When the band of the antisymmetric Si-O stretch of O bonded to two Si (one mode per cell) at the reacting site before the step O-SiMe3* + Al2Me6 → O-Al2Me5* + SiMe4 (earlier: SiMe3(NMe2) binds at O-H and loses NMe2 as HNMe2) on Q³ α-cristobalite SiO<sub>2</sub>(101) surface (4.9 SiOH nm⁻²) (computational cell 1.6 nm² in area) is calculated with rev-vdW-DF2 (remark: such values missed their lab check in r2SCAN+rVV10), the vibrational frequency in the harmonic approximation is 1041 cm^-1.
We ran PBEsol on HSE06 geometries on the vacancy–Ti complex (V<sub>O</sub>–Ti<sub>Hf</sub>) in ferroelectric orthorhombic hafnium(IV) oxide (charge -1, spin 1/2, on the O site with 4 Hf at a mean 2.18 Å, about C1 symmetry, nucleus: Ti with 6 O at 1.99 to 2.56 Å, part of the defect and with the most spin) (remark: the electron may be partly the host's own) and found that its ∫(ρ↑ − ρ↓) dV over the atom's Voronoi cell is 0.773 electrons.